DFT results

Task: estimate the r2SCAN+U shifted to the HSE06 gap result for Co2MnTi3(PO4)6 [P1].
Answer: calculated offset of the absorption onset above the band gap 0.16 eV, photon energy at which the direct absorption coefficient reaches 10 μm⁻¹ 2.84 eV, absorption coefficient at 589 nm from direct transitions 0.00 per μm and ideal solar cell efficiency for a 0.5 μm thick absorber with direct absorption only 8.7 %

Q: What does r2SCAN give for BaAg2Ge2 [I4/mmm]?
A: The ΔHf is -0.36 eV/atom.